Simulation summary

rhombohedral Th<sub>3</sub>AsN<sub>3</sub> (R3m) by hybrid DFT (HSE06) → calculated energy band gap 1.6 eV
monoclinic NeY<sub>3</sub>Ni<sub>19</sub>B<sub>10</sub> (C2/m), spin-restricted by DFT (r2SCAN) → calculated energy band gap 0.0 eV
BaSrPb2O6 (Pmc21) by hybrid DFT (HSE06) → calculated energy band gap 1.1 eV
triclinic Mg<sub>8</sub>Hg<sub>3</sub>CdS<sub>12</sub> (magnesium mercury cadmium sulfide) (P1) by r²SCANh → calculated energy band gap 2.9 eV
orthorhombic NbTe<sub>3</sub> (niobium telluride) (Cmcm) by hybrid DFT (HSE06) → calculated energy band gap 0.0 eV
orthorhombic AgHf<sub>23</sub>N<sub>12</sub> (silver hafnium nitride) (Pmm2) by DFT (PBEsol) → calculated energy band gap 0.0 eV
monoclinic Y<sub>8</sub>C<sub>3</sub>O<sub>2</sub> (C2/m) by r²SCAN+rVV10 → calculated energy band gap 0.0 eV
monoclinic Rb<sub>2</sub>Ga<sub>2</sub>Se<sub>3</sub> (rubidium gallium selenide) (C2/m) by r²SCAN+rVV10 → calculated energy band gap 1.6 eV
ZnSe (zinc selenide) by hybrid DFT (HSE06) → calculated energy band gap 2.4 eV [observed: band gap 2.8 eV (cubic)]
triclinic Pr<sub>17</sub>Dy<sub>6</sub>YO<sub>36</sub> (praseodymium dysprosium yttrium oxide) (P1) by GW (G0W0 from r²SCAN) (remark: 4f levels left out) → calculated energy band gap 5.8 eV
monoclinic Mg<sub>8</sub>Sn<sub>8</sub>Sb<sub>15</sub>N (C2) by HSEsol → calculated energy band gap 0.6 eV
CsNaS (P4/nmm) by hybrid DFT (HSE06) → calculated energy band gap 3.6 eV
monoclinic PbCu<sub>3</sub>Ni<sub>4</sub>V<sub>16</sub>O<sub>48</sub> (C2) by DFT (r2SCAN) → calculated energy band gap 1.0 eV
monoclinic BaAs<sub>2</sub> (barium arsenide) (P2<sub>1</sub>/m) by r²SCAN+rVV10 → calculated energy band gap 0.0 eV
B19 NbPt by DFT (PBEsol) → calculated energy band gap 0.0 eV [observed: NbPt (phase not stated): band gap 0 eV (a metal, no gap)]
alpha-Al2O3 (R-3c) by hybrid DFT (HSE06) → calculated energy band gap 8.1 eV [observed: band gap 8.8 eV (α, direct)]